Calculated properties

| Crystal | Symmetry | System | Theory | Remark | Result |
|---|---|---|---|---|---|
| AlBN$_{2}$ | No. 160 | under 1.5 GPa pressure | DFT-PBEsol | - | lowest optical phonon at the zone centre (negative if imaginary) 301.8 cm⁻¹; mean electronic relative permittivity 4.826; long-wavelength refractive index (mean over directions) 2.197; birefringence (extraordinary less ordinary index) -0.011 |
| HfTiNb8 | Cmmm | +4.5% biaxial strain in the (010) plane, other dimensions held | DFT-PBEsol | - | lowest optical phonon at the zone centre (negative if imaginary) 17.93 cm⁻¹ |
| Lu$_{2}$InSn$_{3}$O$_{6}$ | No. 12 | -2% biaxial strain parallel to (010) | SevenNet-l3i5 (machine-learned potential) | - | lowest optical phonon at the zone centre (negative if imaginary) 42.15 cm⁻¹ |
| Co$_{3}$MoN$_{4}$ | No. 31 | - | DFT-PBEsol | - | lowest optical phonon at the zone centre (negative if imaginary) -74.30 cm⁻¹ |
| Sn$_{2}$Ge$_{3}$SeTe$_{4}$ | No. 160 | -0.8% biaxial strain parallel to (11-20) | r2SCAN+rVV10 | - | lowest optical phonon at the zone centre (negative if imaginary) 34.09 cm⁻¹ |
| delafossite AgInO$_{2}$ | No. 166 | +2% [11-20] uniaxial strain, lateral dimensions fixed | MACE-MPA-0 (machine-learned potential) | - | lowest optical phonon at the zone centre (negative if imaginary) 74.57 cm⁻¹ |
| rock-salt BaTe | - | -1.5% biaxial strain parallel to (110) | rev-vdW-DF2 | - | lowest optical phonon at the zone centre (negative if imaginary) 94.36 cm⁻¹ |
| HfIr$_{2}$Cu | No. 123 | - | DFT-r2SCAN | - | lowest optical phonon at the zone centre (negative if imaginary) 111.5 cm⁻¹ |
| Zr$_{2}$PdP$_{3}$ | No. 115 | - | DFT-PBEsol | - | lowest optical phonon at the zone centre (negative if imaginary) 68.76 cm⁻¹ |
| TiRhCuGa | No. 216 | - | DFT-HSE06 | - | lowest optical phonon at the zone centre (negative if imaginary) 103.3 cm⁻¹ |
| tetragonal TlInTe2 | I4/mcm | at 6 GPa | DFT-r2SCAN | - | lowest optical phonon at the zone centre (negative if imaginary) 33.36 cm⁻¹ |
| Si$_{2}$CSn | No. 42 | -1.5% biaxial strain parallel to (010) | PET-OMAD-S (machine-learned potential) | - | lowest optical phonon at the zone centre (negative if imaginary) 138.8 cm⁻¹ |
| stannite Cu$_{2}$HgSiTe$_{4}$ | - | - | DFT-r2SCAN | - | lowest optical phonon at the zone centre (negative if imaginary) 36.22 cm⁻¹ |
| ScIn2AlN4 | Cmmm | at 1.5 GPa | DFT-r2SCAN | - | lowest optical phonon at the zone centre (negative if imaginary) 93.00 cm⁻¹ |
| AgSn$_{2}$Te$_{3}$ | No. 71 | +3% [010] uniaxial strain, lateral dimensions fixed | PET-MAD-S 1.6 (machine-learned potential) | - | lowest optical phonon at the zone centre (negative if imaginary) -45.53 cm⁻¹ |
| karelianite (V$_{2}$O$_{3}$) | - | - | PET-OMat-S (machine-learned potential) | doubtful: it relaxed to a cell whose proportions differ from the given one's by over 8% | lowest optical phonon at the zone centre (negative if imaginary) 209.0 cm⁻¹ |
| In$_{2}$GaAsSb$_{2}$ | No. 119 | - | DFT-r2SCAN | - | lowest optical phonon at the zone centre (negative if imaginary) 48.13 cm⁻¹ |
| IrGe2 | P6/mmm | - | HISS+SOC | - | lowest optical phonon at the zone centre (negative if imaginary) -112.3 cm⁻¹ |
| Na$_{2}$ScBiS$_{4}$ | No. 10 | - | DFT-PBEsol | - | lowest optical phonon at the zone centre (negative if imaginary) 75.63 cm⁻¹; mean electronic relative permittivity 7.257; long-wavelength refractive index (mean over directions) 2.694 |
| Sb$_{2}$ScAlO$_{6}$ | No. 160 | strained +0.75% in shear between [1-100] and [0001] | DFT-r2SCAN | - | lowest optical phonon at the zone centre (negative if imaginary) 70.97 cm⁻¹; mean electronic relative permittivity 4.527; long-wavelength refractive index (mean over directions) 2.128 |
| AuCu3O2 | P2 | - | DFT-PBEsol | - | lowest optical phonon at the zone centre (negative if imaginary) 24.84 cm⁻¹ |
| ScAl$_{4}$P$_{5}$ | No. 82 | in the ScAl$_{4}$As$_{5}$ lattice | DFT-PBEsol | - | lowest optical phonon at the zone centre (negative if imaginary) 136.2 cm⁻¹ |
| Ta$_{2}$CuPdAl$_{2}$ | No. 12 | - | DFT-PBEsol | - | lowest optical phonon at the zone centre (negative if imaginary) 87.73 cm⁻¹ |
| Pb2Sn2HgS5 | Cm | - | MACE-MPA-0 (machine-learned potential) | - | lowest optical phonon at the zone centre (negative if imaginary) 25.33 cm⁻¹ |